Computed values

* initially clean W(110) surface with H at a coverage of 14.2 × 10¹⁴ cm⁻², recoil ejection of W from the surface, kick along the outward normal to the W atom, which has 10 W-W and 3 W-H bonds to the surface and lies 1.10 Å below the highest atom, 0.85 nm² cell at 0 K, one trajectory after a recoil of 11.39 eV: r2SCAN molecular dynamics PE gain (t = 16.19 fs) 1.30 eV, PE gain (t = 31.59 fs) 2.96 eV, PE gain (t = 48.99 fs) 4.50 eV, PE gain (t = 69.98 fs) 6.36 eV, PE gain (t = 96.1 fs) 8.13 eV, PE gain (t = 129.1 fs) 9.26 eV
* amorphous Al2O3 with 7.2×10¹⁴ OH/cm², reaction [C4H10O3P]* + Ru(tmm)(CO)3 → [C4H10O3P]Ru(tmm)(CO)2* + CO (Ru(tmm)(CO)3 = tricarbonyl(trimethylenemethane)ruthenium) at a full inhibitor layer of butylphosphonic acid (bound by BuPO3H2 + OH* → PC4H10O3* + H2O; 5.4 per nm²), less one molecule per cell,, 1.11 nm² periodic slab, gas held at 10 Pa: transition-state theory on rev-vdW-DF2//r2SCAN+rVV10 (remark: not checked against measurements; one patch of a glass that a learned potential made; the reference layer relaxed to a lower form; the slab has a lower form; with estimated vibrations) E_a(from adsorbed state, 250 °C) in the Arrhenius rate law 1.65 eV, log10 k_fwd (k_fwd in s⁻¹, adsorbed reactant) at 250 °C -3.9, common logarithm of the rate coefficient for the reverse process (per second) at 250 °C 11.4, Arrhenius activation energy for desorption of the gaseous product at 250 °C 0.29 eV, base-10 logarithm of the product desorption rate constant in s⁻¹ at 250 °C 12.3, log10 of the reaction probability at 250 °C -17.5
* unsupported (111) nanosheet comprising 8 cationic layers of orthorhombic Pca21-ZrO2, c-axis polarization, per 46 Å² cell: 1 extra F⁻ on the positive side, 1 F in place of O on the negative side: PBEsol on r2SCAN+rVV10 geometries (remark: not checked against measurements) specific surface energy (mean of both faces, relative to the crystal and free HF and H2O at 0 K) 0.77 J/m2, relative energy ΔE with the bulk m-phase (P21/c) and isolated HF and H2O at 0 K as reference states 190.5 meV per cation, total energy of the corresponding bulk phase relative to the bulk m-phase (P21/c) 52.3 meV per cation, total-energy change from the pristine slab per charge pair introduced at the surfaces, with HF as reactant and H2O as product (negative = exothermic) -3.444 eV, vacuum level (VL) offset of the +P face with respect to the −P face 0.24 eV
* monoclinic HfO2 in P21/c, Ti on Hf's site next to a vacancy of O, charge -1, spin 1/2, on the O site with 3 Hf at a mean 2.08 Å, about C1 symmetry, nucleus: O with 3 Hf at 2.10 to 2.18 Å and 1 Ti at 2.41 Å, 2.41 Å from the atom with the most spin: r2SCAN on HSE06 geometries oxygen-17 quadrupole coupling constant (QCC) -0.77 MHz, atomic spin population (Voronoi partitioning) 0.010 electrons
* EuGe2-type CaSi2, at the r2SCAN equilibrium geometry: LAK + Boltzmann transport with a constant relaxation time (remark: the same calculation in r2SCAN missed its lab check on Hall coefficients for a constant mean free path; the mean Hall coefficient's sign depends on the scattering that is assumed) normal Hall coefficient at 295 K (low field along a, negative for n-type conduction) 1.43 ×10⁻¹⁰ m³/C, R_H (ordinary, B → 0, B ∥ c, T = 295 K, negative if electron-like) -11.4 ×10⁻¹⁰ m³/C, direction-averaged ordinary low-field Hall coefficient R_H at 295 K (negative for electrons) -2.85 ×10⁻¹⁰ m³/C
* an O vacancy holding one H in amorphous In-Ga oxide (In:Ga = 2:1), charge +1, with H bonded to Ga at 1.72 Å, In at 2.01 Å, and 2.48 Å from the nearest O: r2SCAN (remark: a learned potential made the glass; this method's wavenumbers just missed their lab check) ω_max of H (harmonic) 1409 cm-1, Bader atomic charge of H -0.47 e
* H_O defect in a Mo(110)/m-HfO2(010)/Mo(110) MIM structure with 5.6 additional O atoms per nm², d = 1.8 Å from the electrode's outermost plane, interface 1, 2 Hf + 1 Mo coordination, 9.4×10¹³ cm^-2: r2SCAN (remark: one site in one model; not checked against measurements) E_f at the electrode's E_F (H2 and O2 molecule references) 4.18 eV
* Σ5 (670)_1/(9-20)_2 ATGB (rotation axis [001]) in FCC Ir: r2SCAN (remark: not checked against measurements) W_sep referenced to bulk-cut surfaces after relaxation 4.70 J/m2, work of separation of the perfect crystal along the grain boundary planes 6.52 J/m2